{"formula": "Ge3Sn", "sg": "P-4m2", "case": "neutral Li interstitial, 32-atom cell", "xc": "r2SCAN", "density of states within about 0.4 eV of the Fermi level [states/eV per atom]": 0.169}